Calculated properties

Crystal	Space group	Case	Theory	Remark	Result
SiC	P6₃mc	substitutional Ge on the Si site at the C core of the vacancy Frank partial, 4H polytype, Burgers vector 1/4[0001], line along ⟨11-20⟩, fault plane (0001), lowest core structure found, one defect per 12.3 Å of line	dielectric-dependent r²SCAN hybrid on r²SCAN geometries	the same calculation in r2SCAN missed its lab check in Si; the clean core has a lower form, which was corrected for; the core shifts or is rebuilt, so it depends on the defects' spacing	dislocation binding energy of the defect with charge 0, positive if attractive 0.56 eV
GaN	-	(B_Ga–Li_Ga) defect complex, charge -2, atom: Li with 4 N at 2.01 to 2.14 Å, part of the defect	DFT-r2SCAN	-	ground-state q_Bader(Li) 0.84 e
clean GaAs(110) surface	-	reaction PH3(g) → PH2* + H* (dissociative adsorption; PH2 goes to the In atom and H to the As atom) at two bonded surface atoms (bare In and bare As), 1.35 nm² cell	transition-state theory on HSE06-D3(BJ)//r²SCAN+rVV10	r2SCAN+rVV10 missed its lab check on barriers; the adsorbed state is at another site	log10(k/s⁻¹) from the adsorbed state at 400 °C 1.3; log10(k/s⁻¹) from the adsorbed state at 550 °C 3.3; log10(k/s⁻¹) from the adsorbed state at 700 °C 4.8
glassy InGaZnO₄	-	reaction In-O + HF → In-F + H-O of one molecule with one In-O bond, at one 2.26 Å bond picked as typical, with the attacked In bonded to 6 O, and the leaving O to 2 Zn and 2 In at angles of 90°, 99° and 132° to the bond	r²SCAN+rVV10	this method missed its lab check on reaction energies; a learned potential made the glass; other bonds change too; the search is unsure in glasses with a metal; the molecule falls apart with no barrier	energy of reaction from the separated gas molecule and glass, negative when energetically favored 0.15 eV
amorphous In-Ga-O with In:Ga = 1:5	-	Ga atom (bonded to 4 O at 1.86 to 1.88 Å), defect-free, quenched sample 8	HSE06 on r²SCAN geometries	such values missed their lab check; a learned potential made the glass	⁷¹Ga quadrupole coupling constant (C_Q) 17.6 MHz
OH adsorbates on θ-CuAl₂(101) with Al/Cu termination	-	1.41 nm² cell	rev-vdW-DF2	the surface itself rearranges; at best metastable in rev-vdW-DF2; may be far too high, as forms that rebuild the surface were set aside	surface work function at 12.1 adsorbates/nm² 3.20 eV; adsorbate Bader charge, averaged over the adlayer, at 12.1 adsorbates/nm² -0.88 e
the reaction CH3CH(CH3)OH* → CH3CH(CH3)O* + H* on Ir(111) precovered with 1.9 (Cp) per nm²	-	1.61 nm² cell	harmonic transition-state theory on rev-vdW-DF2	this method missed its lab check on clean surfaces' barriers; the layer has a lower arrangement that the search missed; may be too fast, as any rise to the separated fragments isn't counted	log10(k1/s⁻¹), forward step, T = 200 °C 7.8; log10(k1/s⁻¹), forward step, T = 300 °C 8.6; log10(k1/s⁻¹), forward step, T = 400 °C 9.2
BPSG with an atomic ratio B:P:Si = 3:2:14 (modeled as Si₂₈B₆P₄O₇₅)	-	reaction Si-O + CH3OH → Si-OCH3 + H-O of one molecule with one Si-O bond, at one 1.6 Å bond picked as typical, with the attacked Si bonded to 4 O, and the leaving O to 2 Si at an angle of 138° to the bond, with the molecule beside it, before it reacts	r²SCAN+rVV10	the glass is a bond-switching model	d(Si–O) between the attacked and leaving atoms 1.60 angstrom; Si···O separation of the attacked centre and the guest molecule's O 4.08 angstrom; distance between the attacking molecule's oxygen and the transferring hydrogen 0.97 angstrom; d(O_leaving–H_transferred) 5.04 angstrom
GaAs(110), with one OH on each top Ga and one H on each top As	-	etch step *Ga + *OH + HCl(g) → *Ga-Cl + H2O(g) (HCl turning OH into H2O), 1.35 nm² cell	HSE06-D3(BJ)//r²SCAN+rVV10	not checked against measurements; the surface is metastable, as it has a lower form	net reaction energy including product desorption, relative to the separated reactants -0.91 eV; reaction energy with products still adsorbed, relative to the separated reactants -1.43 eV; desorption energy of the volatile product 0.51 eV
6-atom zinc cluster on an unsupported MoS₂ monolayer with one out of 16 upper-layer S atoms missing	-	lowest form found, unreacted with the surface	rev-vdW-DF2	the same calculation in r2SCAN+rVV10 missed its lab check; each separated part has a vacancy of its own; a larger cell may hold a lower, longer shape	energy per atom to break the cluster up completely into isolated adatoms on the surface -0.02 eV; E_(N−1) + E1 − EN (adsorbed clusters and isolated adatom) -0.49 eV; reaction energy for dissociation into adsorbed fragments of 4 and 2 atoms -0.62 eV; reaction energy for dissociation into adsorbed fragments of 3 and 3 atoms -0.73 eV
Mo	Im-3m	interstitial carbon atom paired with a substitutional phosphorus atom on the molybdenum site, 108-site supercell, 1.76 Å apart, sharing no host neighbours, C beside 5 Mo	RPBE on rescaled r²SCAN geometries	not checked against measurements; the interaction reaches far, so further shells and periodic images may matter	E_bind (> 0 attractive, < 0 repulsive) 0.801 eV
the reaction Si2H6* → SiH3SiH2* + H* on Co/Si-terminated CoSi(100) precovered with 1.9 (EtCp) per nm²	-	1.56 nm² cell	r²SCAN+rVV10//rev-vdW-DF2	the same calculation in rev-vdW-DF2 missed its lab check on clean surfaces' barriers; the slab's lower magnetic state isn't used	Ea,rev (from separately adsorbed products) 0.82 eV; ETS relative to the gas-phase reactant -2.41 eV
CsCl-type NiAl Σ3 (111)[1-10] symmetric tilt boundary with Ag replacing Ni	-	3.52 solute atoms per nm²	DFT-r2SCAN	-	nearest-neighbour Ag–Ni spacing (minimum) 2.47 angstrom; nearest-neighbour Ag–Al spacing (minimum) 2.54 angstrom; net atomic charge of the Ag solute from Bader analysis -1.67 e; dilation normal to the GB plane relative to the clean GB 0.22 angstrom
HfO₂	Pca2₁	In_Hf, charge 0, spin 1/2, about C1 symmetry, nucleus: Hf with 7 O at 2.04 to 2.22 Å, 2.04 Å from the atom with the most spin	r²SCAN on HSE06 geometries	a lower, rearranged state exists; the electron may be partly the host's own; the isotropic part lacks core polarization	isotropic hyperfine coupling constant of ¹⁷⁷Hf -22.8 MHz; axial part (A∥ − A_iso)/2 of the ¹⁷⁷Hf hyperfine tensor 0.56 MHz
Li interstitial in a-WSi₂	-	relaxed from the largest voids, mean over sites	DFT-r2SCAN	a learned potential made the glass	Bader partial charge of lithium at rest, not at the saddle point 0.84 e; Bader atomic volume of Li in the relaxed resting position 2.9 Å^3; magnetic moment of Li at rest 0 μ_B; d_min(Li–X) at rest, X = any neighbouring atom 2.40 angstrom
gaseous Ni(CO)2(N2)	-	name: dicarbonyl(dinitrogen)nickel	G0W0@ωB97X-D3(BJ)//ωB97X-D3(BJ)	not checked against measurements	binding energy of occupied level 7, counted from the highest, with levels of like energy grouped 15.7 eV; binding energy of occupied level 8, counted from the highest, with levels of like energy grouped 15.9 eV; binding energy of occupied level 9, counted from the highest, with levels of like energy grouped 16.4 eV; binding energy of occupied level 10, counted from the highest, with levels of like energy grouped 16.9 eV; binding energy of occupied level 11, counted from the highest, with levels of like energy grouped 19.0 eV; binding energy of occupied level 12, counted from the highest, with levels of like energy grouped 20.0 eV
DMAS/bare IrO₂(110)	-	coverage 0.83 per nm², reacted: split into SiC2H7N (on Ir and O), H (on O) and H (on Ir), 2 Si-H bonds opened	rev-vdW-DF2	the same calculation in r2SCAN+rVV10 missed its lab check; the thin slab distorts; other products may be lower	ΔE_ads, reactive, from the gas phase (exothermic < 0) -5.70 eV
O vacancy decorated with 2 F atoms near the (001) interface of monoclinic HfO₂ on amorphous SiO₂	-	0.6 Å into the amorphous SiO2 from interface 1	TASK	one site in one model; involves a charge at which the stack's own anions bond to each other; the same calculation in HSE06 missed its lab check	Et − EV (+2/0, m-HfO₂) 0.34 eV
formation of CH₂CH₂I* and H* from CH₃CH₂I* on the Rh(111) slab with EtCp preadsorbed at a surface density of 1.9 nm⁻²	-	1.57 nm² cell	harmonic transition-state theory on optB88-vdW//rev-vdW-DF2	the same calculation in rev-vdW-DF2 missed its lab check on clean surfaces' barriers; the barrier may be too high, as the path starts above the reactants' lowest state; only an estimate, as no saddle converged; may be too fast, as any rise to the separated fragments isn't counted; a reactant or product has no intact minimum; further bonds break past the saddle	log10(k1/s⁻¹), forward step, T = 200 °C 2.2; log10(k1/s⁻¹), forward step, T = 300 °C 4.0; log10(k1/s⁻¹), forward step, T = 400 °C 5.3
WSe₂	-	selenium recoil atom, 2H polytype, bonded to 3 W, 150-atom cell at 0 K, at r2SCAN+rVV10's lattice, kicked along [-1 0.24 0.76 0.03], 38° from pointing at a bonded neighbour, on a line that passes 1.0 Å from the Se atom 3.1 Å ahead, one trajectory after a recoil of 27.1 eV	DFT-r2SCAN	not checked against measurements	total formation energy of the relaxed residual defects 6.87 eV
dissociation of adsorbed Ni(C₂H₄)Cl into adsorbed NiCl and C₂H₄ on the Al-terminated Ni₂Al₃(10-11) surface	-	-	harmonic transition-state theory on rev-vdW-DF2	this method missed its lab check on barriers; the barrier may be too low, as DFT didn't follow the whole path	log10 of the reverse rate constant in s⁻¹ at 300 °C, per site at unit coverages 3.1
amorphous In-Zn-O with In:Zn = 1:1	-	Zn atom (with a share of the trapped electrons; neighbours O at 1.93, 2.03 and 2.15 Å; nearest metal In at 2.60 Å; 1.76 Å from the defect) at an O vacancy (charge 0; the missing O was bonded to 1 In and 2 Zn; nearest metals In at 1.2 Å, Zn at 1.8 Å, Zn at 1.8 Å, In at 3.4 Å and Zn at 3.5 Å)	DFT-r2SCAN	a learned potential made the glass	defect-induced increase in the s-electron population of the atom's sphere 0.06
Zr–O bond cleavage by F⁻ in the zirconium silicate cluster model Zr(OSiH₃)₂(OH)-OSiH₃ in aqueous solution	-	3 further explicit waters, etchant at 1 mol/L, a path on which the metal first binds the new group	r²SCAN-D4/SMD//B3LYP-D4	this method missed its lab check; includes the metal's uptake of water; the metal may hold too few waters; forms with a further bridge, which can be much lower, were left out	Gibbs free energy of association of the separated reactants into the reactant complex at 25 °C -28.3 kJ/mol; Gibbs free energy of the first transition state (Zr-F bond formation) relative to the separated reactants at 25 °C 3.6 kJ/mol; free energy of intermediate 1 (bond not yet cleaved, new ligand other than water bound to the metal) at 25 °C with respect to the separated reactants -58.0 kJ/mol; TS2 free energy vs. free reactants (2 H transfers, 25 °C) -26.9 kJ/mol; ΔG of the second intermediate vs. separated reactants (bond intact, new ligand other than H2O on the metal, 25 °C) -28.1 kJ/mol; ΔG(separated reactants → Zr-O cleavage TS3) at 25 °C -6.7 kJ/mol
chlorine-passivated Si₀.₅Ge₀.₅(100)-2×1 surface (one Cl on each dimer atom)	-	Cl atom (bonded to Si of the surface) of reacted ClF3 (split into Cl (on Si) and 3 × F (on Si)), coverage 0.82 per nm²	HSE06 ΔSCF on r²SCAN+rVV10 geometries	not checked against measurements; one random arrangement of the alloy; other products may be lower	Cl 2p3/2 XPS peak shift in binding energy, referenced to Cl with 3 bonded F neighbours in ClF₃ vapour -7.73 eV
cubic Sc₂O₃	-	Zr_Sc, charge -1, on the Sc site with 6 O at 2.08 to 2.16 Å, atom: Sc with 6 O at 2.06 to 2.36 Å, 3.4 Å from the defect	HSE06 ΔSCF on r²SCAN geometries	such values missed their lab check, which had only other elements	Sc 2p BE shift referenced to the same crystallographic site in the pristine host -2.30 eV; ΔEB(Sc 2p) relative to the perfect-crystal Sc site average -2.33 eV
SiH₂Cl₂* → SiH₂Cl* + Cl* on Ni/Si-terminated NiSi(111) with 2.6 preadsorbed PF₃ per nm²	-	1.16 nm² cell	optB88-vdW//rev-vdW-DF2	the same calculation in rev-vdW-DF2 missed its lab check on clean surfaces' barriers; the saddle is mainly another motion than the bond's breaking; the clean surface's value is doubtful	difference in gas-referenced transition-state energy between the covered and clean surfaces (covered − clean) 0.23 eV
SiH₄ on the Si-terminated RhSi(011) surface (MnP type, axes b < a < c) with a precoverage of 8.8 Cl per nm²	-	1.58 nm² cell	r²SCAN+rVV10//rev-vdW-DF2	the same calculation in rev-vdW-DF2 missed its lab check on clean surfaces; it binds differently on the clean surface	ΔΔE_ads vs. clean surface (positive = weaker binding) 0.30 eV
near-interface Si dangling bond backed by three C, SiO₂ on the polar faces of 4H-SiC, model 3	-	0.6 Å into the 4H-SiC from interface 1, the Si face, (0001), of 4H-SiC against SiO2, total charge -1, reaction: Si-H + H in a bond of the channel → bare Si + H2	DFT-HSE06	one path at one site in one model; the bonds that change differ from those named; this method missed its lab check	energy of the initial state relative to the neutral dangling bond alone, H2 in the gas and an electron at the conduction edge of 4H-SiC -0.98 eV; energy of the transition state relative to the neutral dangling bond alone, H2 in the gas and an electron at the conduction edge of 4H-SiC 0.62 eV; energy of the final state relative to the neutral dangling bond alone, H2 in the gas and an electron at the conduction edge of 4H-SiC -0.31 eV
Ga₇AlAs₈	F-43m	C_Al, an ordered alloy	DD-RSH-CAM	spin-orbit coupling matters here, and is left out; this method missed its lab check	(1+/0) charge transition level above the VBM 1.14 eV; donor ionization energy (1+/0) 0.57 eV; acceptor ionization energy (0/1−) 1.40 eV; (0/1−) charge transition level below the CBM 0.31 eV
Si	Fd-3m	interstitial Ni at the perfect screw dislocation, Burgers vector 1/2⟨110⟩, line along ⟨110⟩, core structure: glide set, reconstructed with a double period, one defect per 15.4 Å of line	HSE06 on r²SCAN geometries	the same calculation in r2SCAN missed its lab check	dislocation binding energy of the defect with charge 0, positive if attractive 0.62 eV
clean TiN(100) surface	-	one impact of a neutral 15 eV Ar atom, incident along the normal, aimed at a point 0.1 Å from the highest atom, which is N, on a line that passes 0.10 Å from N at the top and 0.10 Å from Ti 2.2 Å below the top, slab at 0 K, at the moment of the greatest force on the projectile	PBEsol on r²SCAN geometries	not checked against measurements; one trajectory, not a mean	system potential energy measured from that of the unperturbed target and the free projectile 9.30 eV
interstitial H near the interface of Al2SiO5 on GaN(0001)	-	2.8 Å into the amorphous Al2SiO5 from interface 2, the N face, (000-1), of GaN against Al2SiO5, bonded to 1 O at charge +1, bonded to 1 Al at charge -1	TASK	one site in one model; one charge is only metastable; its depth differs with its charge; the same calculation in HSE06 missed its lab check	energy of the +1/0 transition level relative to the valence-band edge of GaN 4.78 eV